Task: estimate the r²SCAN+rVV10, from the optical spectrum result for BaPtP in P213.
Answer: conduction-electron plasma energy 1.73 eV

Task: estimate the r²SCAN, from the optical spectrum result for Ni₂AlSi₃ in Pn3̄m, No. 224.
Answer: conduction-electron plasma energy 6.15 eV